Calculated properties

formula, symmetry, method, remark, "E_mix (ref. AgGaSe2 and NaGaSe2, both I-42d) [meV atom⁻¹]"
NaAgGa2Se4, I-4, DFT-r2SCAN, doubtful: the cell and its end members may not have kept one structure, 13.40